Simulation summary

| crystal | space group | case | functional | remark | electron effective mass [m_e] | observed |
|---|---|---|---|---|---|---|
| SnTe2O6 | Pa-3, #205 | - | mBJ | - | 0.66 | - |
| ordered WS1.75Te0.25 | P3m1, #156 | uniaxial [11-20] strain of -1.5% | GFN1-xTB (tight binding) | doubtful | 0.88 | - |
| ordered As2Se1.5S1.5 | - | isolated sheet | DFT-PBE | - | 1.05 | - |
| ordered Na0.5Li0.5BiO3 | R3, #146 | - | PW91 | - | 0.54 | - |
| InGa4AlN6 | P3m1 | -1% uniaxial strain along [0001] | DFT-PBEsol | - | 0.17 | - |
| In2Ga5P7 | R3m | +1.5% uniaxial strain along [1-100] | DFT-PBEsol | - | 0.13 | - |
| rhombohedral LaAlO3 | R-3c | +1.6% biaxial strain in the (0001) plane | optB88-vdW | - | 1.09 | - |
| KAg2PS4 | I-42m, #121 | - | DFT-PBE | - | 0.24 | - |
| WMoS4 | R3m | +1% biaxial strain in the (0001) plane | PBE+D3(BJ) | - | 0.66 | - |
| BaSnZr2O6 (barium tin zirconium oxide) | Pmm2, #25 | - | DFT-PBEsol | - | 0.77 | - |
| rhombohedral YOF | - | ε_biax = +2.4% in the (0001) plane | mBJ | doubtful: the result may have an error that comes from the set-up or the analysis | 1.44 | - |
| HfSe2 (hafnium selenide) | - | isolated sheet | DFT-r2SCAN | - | 0.37 | - |
| KLaHfO4 (potassium lanthanum hafnium oxide) | P4/nmm, #129 | - | DFT-r2SCAN | - | 1.11 | - |
| Hf3Zr3Si2O16 | C2 | - | DFT-PBEsol | doubtful | 3.51 | - |
| InGaO3 (indium gallium oxide) | R-3, #148 | P = 16 GPa | DFT-PBEsol | - | 0.22 | - |
| SiO2 | P6222, #180 | +2% (11-20) biaxial strain, out-of-plane dimension fixed | r2SCAN+D4 | - | 0.52 | SiO2 (amorphous): electron mass 0.5 m_e (film, tunnelling effective mass, thermally grown thin oxide, Fowler-Nordheim tunnelling) |
| ordered Ba0.5Sr0.5TiO3 | Fm-3m, #225 | - | optB88-vdW | - | 0.58 | - |
| YAlO3 | Imma | -2.25% uniaxial strain along [100], other dimensions held | DFT-r2SCAN | - | 0.78 | - |
| gamma-HMnO2 | - | P = 4 GPa | DFT-r2SCAN | - | 1.52 | - |
| ordered GeS0.125Se0.5Te0.375 | Pm, #6 | - | SCAN | - | 0.26 | - |
| ordered Sc0.5Al0.5N | Cm, #8 | uniaxial [001] strain of +1.5% | DFT-PBEsol | - | 1.10 | - |
| TaNbO5 (tantalum niobium oxide) | Pm, #6 | - | DFT-PBE | doubtful | 0.55 | - |
| GaAs (gallium arsenide) | - | ε_biax = -2% in the (001) plane | DFT-PBE | doubtful: the gap is so narrow that the bands may be inverted | 0.02 | unstrained GaAs (F-43m): electron mass 0.068 m_e (Γ valley) |
| K2SeBr6 | Fm-3m, #225 | - | DFT-PBEsol | - | 0.31 | - |